crystal & space group & system & theory & calculated band gap [eV] \\
\hline
monoclinic LaCuS₂ (lanthanum copper sulfide) & P2₁/c, no. 14 & +1% strain applied along the [010] axis & DFT-PBEsol & 1.16 \\